Simulation summary

PBEsol ΔSCF on r²SCAN+rVV10 geometries gives an F atom (bonded to Ta, and to Ir of the surface; one of 2 alike) of intact adsorbed TaF5 on O-covered Ir(111) (0.25 ML, fcc sites, 2×2) (adsorption density 0.98 nm⁻²) (remark: not checked against measurements; a bond of the surface opens) a ΔEB(F 1s) + Φ(adsorbate-free surface), relative to the average over 5 F bonded to Ta in gaseous TaF5 of -3.66 eV.

optB88-vdW//rev-vdW-DF2 gives the reaction PtCl2(CO)2* → PtCl(CO)2* + Cl* on Si-terminated PtSi(011) (axes b < a < c) precovered with 3.8 CH3 per nm² (slab area 1.58 × 10⁻¹⁴ cm² per cell) (remark: the same calculation in rev-vdW-DF2 missed its lab check on clean surfaces' barriers; only an estimate, as no saddle converged; further bonds break past the saddle) an ETS − E(gas-phase reactant) of -1.67 eV.

TASK gives a near-interfacial H_i defect in a heterostructure of HfO2/SiO2 on Si0.75Ge0.25(001) epitaxially strained to Si (0.6 Å into the Si0.75Ge0.25 from interface 1, the upper (001) face of Si0.75Ge0.25 against SiO2, bonded to 2 Si at charge +1, bonded to 1 Si at charge -1) (remark: one site in one model; its rebonding leaves an atom further out short of a bond; the same calculation in HSE06 missed its lab check) a thermodynamic charge transition level ε(+1/-1) referenced to the Si0.75Ge0.25 valence band maximum of 0.32 eV.

RPBE on rescaled r²SCAN geometries gives N trapped at a vacancy of Nb in NbC (Fm-3m) (remark: not checked against measurements) a common logarithm of the vacancy content per matrix atom that puts half of the N in N–vacancy complexes at 100 °C of -51.2, a common logarithm of the vacancy content per matrix atom that puts half of the N in N–vacancy complexes at 400 °C of -28.5 and a common logarithm of the vacancy content per matrix atom that puts half of the N in N–vacancy complexes at 800 °C of -18.0.

HISS predicts that an O vacancy (V_O) near the interface in Al-doped HfO2 on SiO2 on Si(001) (0.2 Å into the amorphous HfO2 from interface 3, the second interface of SiO2 with HfO2, total charge +1, reaction: H in the O vacancy → the vacancy + H on a nearby anion) (remark: one path at one site in one model; an end point may not be fully relaxed; more than one step, with one saddle converged; not checked against measurements) has a forward reaction barrier of 2.26 eV.

HSE06 on r²SCAN geometries predicts that a Ga atom (bonded to 4 O; 3.15 Å from the defect) at interstitial H (charge -1; as H on metal; nearest metals Ga at 1.6 Å, In at 1.9 Å, Zn at 2.7 Å, Zn at 3.0 Å and Ga at 3.2 Å) in amorphous multicomponent oxide with In, Ga and Zn cations in a mole ratio of 2:1:3 (remark: such values missed their lab check; a learned potential made the glass; usually not the lowest form at this charge) has a C_Q (e²qQ/h) of ⁷¹Ga of 18.4 MHz.

optB86b-vdW on r²SCAN geometries gives Nb migration by the vacancy mechanism in PtAl2 (Fm-3m) (on Al's site, paired with a vacancy of Al, rich limits set by the pure elements or spontaneous vacancies, ignoring other compounds) (remark: the same calculation in r2SCAN missed its lab check; diffusion in real samples may be far faster) a diffusion activation energy at the equilibrium vacancy concentration under Pt-rich conditions of 2.05 eV and a diffusion activation energy at the equilibrium vacancy concentration under Al-rich conditions of 3.38 eV.

DFT-r2SCAN gives Si3Ge (P-4m2) with Ga on 0.694% of the Si sites (2.5×10²⁰ cm⁻³) (ordered alloy, periodic array of neutral dopants, site beside 2 Si and 2 Ge, at the undoped r2SCAN lattice, site symmetry mm2, no spin-orbit coupling) (remark: not checked against measurements; another form is close in energy, and other methods may prefer it) a Fermi level position below the VBM in a rigid-band model of the undoped host with the same number of holes of 0.147 eV and a Fermi-level DOS of the undoped crystal in the rigid-band approximation (RBA) at the same hole density p of 2.9e+21 per eV per cm³.

HSE06 ΔSCF on r²SCAN+rVV10 geometries gives a C atom (bonded to 3 H and N; one of 8 alike) of intact adsorbed Zr(NMe2)4 on bare Si(100), with buckled dimers (p(2×2)) (coverage 0.85 per nm²) (remark: not checked against measurements) a ΔEB C 1s relative to Zr(NMe2)4 in the gas phase, C with 3 H and N neighbours, averaged over 8 atoms of 0.03 eV.

r²SCAN+rVV10 predicts that MoCl5(ads) on bare β-phase Si3N4(0001) (coverage 0.67 per nm², reacted: split into MoCl3 (on N and Si) and 2 × Cl (on Si), 2 Mo-Cl bonds opened) (remark: not checked against measurements; the surface is metastable, as it has a lower form; other products may be lower) has a reactive chemisorption energy, gas-phase reference (negative = exothermic) of -7.60 eV.

DFT-PBEsol gives the band of the bend of OH bonded to Si (mixed with the antisymmetric Si-O stretch of O bonded to two Si; the higher in wavenumber of 2 such; one mode per cell) at the reacting site before the step O-H* + O-SiH3* → (O)2SiH2* + H2 (earlier: SiH3(NiPr2) binds at O-H and loses NiPr2 as HNiPr2) on a-SiO2 with 4.1 surface OH sites per nm² (computational cell 1.5 nm² in area) (remark: such values missed their lab check in r2SCAN+rVV10; one small patch, and a learned potential made the glass) a harm. freq. of 1131 cm^-1.

RPBE//rev-vdW-DF2 gives CH3CH2I* → CH2CH2I* + H* on Cp-precovered Mo(110) (2.3 Cp/nm²) (slab area 1.75 × 10⁻¹⁴ cm² per cell) (remark: the clean surface's value is doubtful; the saddle is mainly another motion than the bond's breaking; the clean surface's cell may differ in width; further bonds break past the saddle) a ΔΔE_TS (covered − clean, each vs. gas phase) of 0.44 eV.

DFT-HSE06 predicts that an interfacial Si dangling bond (C₃ back-bonds) at nitrided SiO2 on polar 4H-SiC (0.7 Å into the 4H-SiC from interface 1, the Si face, (0001), of 4H-SiC against nitrided SiO2, total charge 0, reaction: Si-H + HF → Si-F + H2) (remark: one path at one site in one model; not checked against measurements) has an energy of the initial state with respect to a lone neutral passivated site and a free HF molecule of 0.09 eV, a ΔETS relative to a lone neutral passivated DB and HF gas of 1.85 eV and a ΔE_rxn (separated reactants → separated products) of -1.13 eV.

DFT-r2SCAN predicts that an In atom (bonded to 6 O; 2.85 Å from the defect) at an O vacancy holding two H (charge +2; as one H on metal and a hydroxyl; the missing O was bonded to 3 In and 1 Ga; nearest metals In at 2.1 Å, In at 2.2 Å, Ga at 2.4 Å, In at 2.4 Å and Ga at 3.7 Å) in amorphous multicomponent oxide with In, Ga and Zn cations in a mole ratio of 3:2:1 (remark: such values missed their lab check, which had only other elements; a learned potential made the glass) has a ¹¹⁵In quadrupolar coupling constant C_Q of 204 MHz and a ηQ of 0.88.

DFT-r2SCAN predicts that a Zn atom (bonded to 3 O and 1 H; to 4 O without the defect; 1.88 Å from the defect) at interstitial H (charge -1; as H on metal; nearest metals Zn at 1.6 Å, Zn at 1.9 Å, In at 2.2 Å, Zn at 3.0 Å and In at 3.4 Å) in indium zinc oxide (amorphous, 1 In per 2 Zn) (remark: such values missed their lab check; a learned potential made the glass; usually not the lowest form at this charge) has a ⁶⁷Zn quadrupolar coupling constant C_Q of 30.2 MHz and a ηQ of 0.21.

PBE0-D3(BJ)//ωB97X-D3(BJ) gives the gas-phase abstraction Ru(cymene)(chd) + OH → Ru(cyclo[C(CH(CH2)(CH3))CHCHC(CH3)CHCH])(chd) + H2O (chd: 1,3-cyclohexadiene, cymene: p-cymene) (remark: the same calculation in ωB97M-V missed its lab check on activation energies) an enthalpic barrier at 298 K from infinitely separated reactants along the doublet reaction path of -18.5 kJ mol⁻¹.

DD-r²SCAN gives a N-for-O substitution complexed with a Nb-for-Zr substitution in monoclinic zirconium dioxide (most stable geometry for each charge state) (remark: the pair may not be bound; the supercell may bias an open shell's anisotropy; not checked against measurements) a lowest principal elastic dipole moment at charge -2 and EF = Ev (positive sign: defect expands the lattice) of 2.4 eV, an intermediate principal value of the elastic dipole tensor (positive = expansive) for charge state -2, Fermi level at the VBM of 2.8 eV and an elastic dipole tensor, max. principal value (q = -2, EF at VBM, > 0 for expansion) of 12.7 eV.

DFT-r2SCAN gives an In atom (bonded to 5 O; 3.80 Å from the defect) at two interstitial H from a split H2 (charge 0; as one H on metal and a hydroxyl; the metals nearest to either H are Zn at 1.7 Å, Zn at 2.0 Å, In at 2.5 Å, In at 2.6 Å and In at 2.6 Å) in amorphous multicomponent oxide with In, Ga and Zn cations in a mole ratio of 5:1:3 (remark: not checked against measurements; a learned potential made the glass; with the core hole its sign may differ) an initial-state chemical shift of the In 1s binding energy from its mean in the defect-free film of 0.09 eV and an initial-state In 1s core-level binding energy shift relative to the same atom in the defect-free structure of -0.07 eV.

DFT-r2SCAN gives a Zn atom (bonded to 4 O; 3.79 Å from the defect) at an O vacancy with one H 2.8 Å away (charge -1; as H on metal; the missing O was bonded to 3 Ga; the metals nearest to the vacant site are Ga at 1.5 Å, Ga at 1.6 Å, Ga at 2.3 Å, Ga at 2.9 Å and Ga at 3.1 Å) in gallium zinc oxide (amorphous, 5 Ga per 1 Zn) (remark: such values missed their lab check; a learned potential made the glass; metals trap two of the electrons) a ⁶⁷Zn quadrupolar coupling constant C_Q of 13.3 MHz and a ηQ of 0.32.

DFT-PBEsol predicts that Cu on Zn's site next to a vacancy of Zn in zinc-blende ZnS (F-43m) (in the lowest form on its migration path) (remark: the pair may not be bound; not checked against measurements) has a lowest principal elastic dipole moment at charge -3 and EF = Ev (positive sign: defect expands the lattice) of -7.0 eV, an intermediate principal value of the elastic dipole tensor (positive = expansive) for charge state -3, Fermi level at the VBM of -6.7 eV and an elastic dipole tensor, max. principal value (q = -3, EF at VBM, > 0 for expansion) of -6.6 eV.

HSE06 on r²SCAN+rVV10 geometries gives Ba-doped SrTiO3 perovskite (4 Ba replacing Sr per 8 f.u.) (one quasi-random cell, (111) film at -2% biaxial strain, space group Cc) (remark: not checked against measurements; for one orientation of the dopants) a calculated band gap of 3.5 eV.

PBEsol ΔSCF on HSE06 geometries predicts that an O atom (bonded to 3 Hf at 1.97 to 2.09 Å; 3.8 Å from the defect's centre; 3.2 Å into the amorphous HfO2 from the other interface) at an O vacancy (charge +1; spin moment 1 μB; 5.5 Å into the amorphous HfO2 from the interface) in a stack of a-HfO2 on a-SiO2 (remark: atoms' shifts narrowly missed their lab check; one small model of the interface) has an initial-state O 1s CLS vs. the mean line of the defect-free a-HfO2 interior of -0.07 eV and an O 1s final-state shift, referenced to the mean peak position in the interior of the pristine amorphous HfO2 of 0.03 eV.

r²SCAN+rVV10 predicts that the band of the Ru-C stretch of C bonded to O and Ru (one mode per cell) at the reacting site after the step W(CO)6 → W(CO)5* + CO* on Ru(0001) with no preadsorbed species (computational cell 1.0 nm² in area) (remark: the product may have lower forms) has a mean bond length ⟨r⟩ of the stretching bonds of 1.883 Å and an axial component of the bond's Cartesian interatomic force constant of 10.9 eV/Å².

HSE06 on r²SCAN geometries predicts that an In atom (neighbours O at 2.09, 2.12, 2.14 and 2.19 Å; H at 2.35 Å; nearest metal Zn at 3.11 Å; 2.16 Å from the defect) at an O vacancy holding one H (charge 0; as H on metal; the missing O was bonded to 2 In and 1 Zn; nearest metals In at 2.1 Å, In at 2.2 Å, Zn at 2.8 Å, In at 3.5 Å and Zn at 3.7 Å) in indium zinc oxide (amorphous, 2 In per 1 Zn) (remark: not checked against measurements; a learned potential made the glass; it may ionize in a larger cell; this method's Ga and In couplings were 30 to 70% too small in two measured radicals; the isotropic part lacks core polarization; this form is never the stable one in HSE06) has an A_iso(¹¹⁵In) of 178 MHz, a ¹¹⁵In A-tensor principal value (smallest by absolute value) of 171 MHz, an intermediate-magnitude principal value of the ¹¹⁵In hyperfine tensor of 172 MHz and a principal hyperfine parameter Aii of ¹¹⁵In (largest in magnitude) of 192 MHz.

DFT-r2SCAN gives an In atom (neighbours O at 2.13, 2.16, 2.19, 2.21 and 2.28 Å; H at 1.97 Å; nearest metal In at 3.23 Å; 1.97 Å from the defect) at an O vacancy holding one H (charge +1; as H on metal; the missing O was bonded to 4 In; nearest metals In at 2.2 Å, In at 2.3 Å, In at 2.3 Å, In at 2.4 Å and In at 3.6 Å) in indium gallium oxide (amorphous, 3 In per 1 Ga) (remark: not checked against measurements; a learned potential made the glass; without the cell's charged background, about 0.2 eV higher per unit of positive charge; with the core hole its sign may differ) an initial-state chemical shift of the In 1s binding energy from its mean in the defect-free film of 0.40 eV and an initial-state In 1s core-level binding energy shift relative to the same atom in the defect-free structure of 0.31 eV.

DFT-HSE06 predicts that a Hf-for-In substitution complexed with a Ga monovacancy in IGZO (P2/m) (cation-ordered structure, In site coordinated by 6 O, average distance 2.19 Å, total magnetic moment 2 μB for q = 0 and 1 μB for q = -1) (remark: one charge is never the lowest (negative U); such energies were too low in their lab check) has a vertical photoluminescence energy for electron capture at charge 0 of 0.73 eV, a vertical optical ionization energy, electron to the conduction band, initial charge state -1 of 2.74 eV, a vertical PL energy, valence band hole captured by the defect at q = -1 of 0.28 eV and a vertical optical transition energy for hole ionization at q = 0 of 2.29 eV.

CCSD(T)//ωB97X-D3(BJ) predicts that the gas-phase dissociative ionization e⁻ + ScCl2(OiPr) → ScCl2⁺ + OiPr + 2 e⁻ (remark: not checked against measurements) has a thermochemical threshold at 0 K of 12.55 eV.

r²SCAN + T-matrix gives Cu on Si's site in 4H-SiC (P63mc) (4H polytype, hexagonal (h) Si site, neutral, 3 unpaired electrons) (remark: not checked against measurements; leaves out scattering by the defect's spin or reorientation) a f_res,min from the phonon scattering phase shifts, sharp or broad resonance of 5.3 THz.

LC-ωPBE-D3(BJ)/SMD//B3LYP-D4 with no outer waters gives [TiO(OH)4]²⁻(aq) + C3H6O3(aq) ⇌ [TiO(C3H4O3)(OH)2]²⁻(aq) + 2 H2O (ligand, in any protonation state: L-lactate) (remark: not checked against measurements, and ωB97M-V/SMD's mean absolute error on binding constants is 9.3 log units) a log K at 25 °C of 16.3.

rev-vdW-DF2//r²SCAN+rVV10 predicts that the reaction SiH4 → SiH3* + H* (dissociative adsorption) on bare Ta(110) facet (slab model with a 1.23 nm² lateral cell) (remark: not checked against measurements) has a reaction energy ΔE, separated reactants → product, at the most favorable site found of -2.79 eV.

harmonic transition-state theory on r²SCAN+rVV10//rev-vdW-DF2 gives the reaction Al(CH3CH(CH2)CH3)2* + RuF5* → Al(CH3CH(CH2)CH3)2F* + RuF4* on Al/Ru-terminated RuAl(110) (remark: the same calculation in rev-vdW-DF2 missed its lab check on barriers; the energy of spin polarization is rev-vdW-DF2's; the slab's lower magnetic state isn't used) a log10 kb (s⁻¹ per site, unit coverages) at 300 °C of -3.4.

DFT-r2SCAN predicts that a Cr-for-Al substitution in Al1 N1 Ti2 (P63/mmc) has a QTAIM atomic charge q(Cr) of -0.68 e, a Cr magnetic moment of 3.26 Bohr magnetons, a V_rel of 1.1 Å3, a shortest Cr-Ti interatomic distance of 2.83 Å and a shortest Cr-Al interatomic distance of 2.93 Å.